First-principles data

We ran DFT-LDA on Ga3In3SSe2Te3 (space group P1) and found that its mean electron effective mass is 0.20 electron masses.

When GaAl5PAs5 (space group P3m1) is calculated with vdW-DF2, the mean electron effective mass is 0.12 electron masses.

When MgO6SnY2 (space group R-3) is calculated with DFT-LDA, the mean electron effective mass is 0.45 electron masses.

When AuBrCs2 (space group R-3m) is calculated with GGA-PBEsol, the mean electron effective mass is 0.41 electron masses.